Computed values

Ba2SrZr2PbO9 (P-3m1)
functional: DFT-PBEsol
direction-averaged hole mass mh (harmonic mean): 1.204 m₀

Ga6Te4SeS (Cm)
functional: r2SCAN+D4
direction-averaged hole mass mh (harmonic mean): 0.502 m₀

cesium gold phosphide CsAu2P (Cmcm)
functional: DFT-r2SCAN
direction-averaged hole mass mh (harmonic mean): 0.587 m₀

indium fluoride In2F3 (C2/m)
functional: DFT-PBEsol
direction-averaged hole mass mh (harmonic mean): 0.780 m₀
Voigt–Reuss–Hill shear modulus: 15.58 GPa
polycrystalline Young's modulus (Hill): 40.81 GPa
polycrystalline Poisson's ratio ν (Hill average): 0.310
aggregate compressional wave velocity VP: 3.266 km s⁻¹

Zn3Sn2SiO9 (C2)
functional: LMBJ
remark: doubtful
direction-averaged hole mass mh (harmonic mean): 2.198 m₀

magnesium hafnium titanium nitride Mg3HfTi2N6 (C2/m)
functional: DFT-PBEsol
direction-averaged hole mass mh (harmonic mean): 0.414 m₀
Voigt–Reuss–Hill shear modulus: 155.0 GPa
polycrystalline Young's modulus (Hill): 372.3 GPa
polycrystalline Poisson's ratio ν (Hill average): 0.201
aggregate compressional wave velocity VP: 8.393 km s⁻¹
transverse elastic wave velocity in the polycrystal: 5.134 km s⁻¹

GaAlS3 (Cmc21), sheet, 1 layer
functional: PBEsol+D3
direction-averaged hole mass mh (harmonic mean): 2.646 m₀

lead hafnium oxide Pb6HfO8 (Fm-3m)
functional: DFT-r2SCAN
remark: doubtful
direction-averaged hole mass mh (harmonic mean): 0.389 m₀

SrZnO2 (Cmcm)
functional: mBJ
remark: doubtful
direction-averaged hole mass mh (harmonic mean): 1.892 m₀

Au2SeCl2 (P-1)
functional: TM
remark: doubtful: the gap is so narrow that the bands may be inverted
direction-averaged hole mass mh (harmonic mean): 0.593 m₀

calcium manganese bromide Ca2MnBr6 (C2/m)
functional: LDA+U
remark: doubtful
direction-averaged hole mass mh (harmonic mean): 1.429 m₀

MgHgSi2P4 (I-4)
functional: DFT-PBEsol
remark: doubtful
direction-averaged hole mass mh (harmonic mean): 0.367 m₀

CsKSSe (P3m1)
functional: DFT-r2SCAN
remark: doubtful
direction-averaged hole mass mh (harmonic mean): 2.923 m₀

ZnHgSe2 (Cm)
functional: r2SCAN+SOC
direction-averaged hole mass mh (harmonic mean): 0.105 m₀
energy relative to the composition-weighted average of ZnSe and HgSe in their P63mc forms: 20.07 meV per atom

K2SrZn2S4 (C2/m)
functional: PBEsol+D3(BJ)
direction-averaged hole mass mh (harmonic mean): 0.916 m₀

CsPbInBrCl5 (P1)
functional: DFT-PBEsol
remark: doubtful
direction-averaged hole mass mh (harmonic mean): 6.695 m₀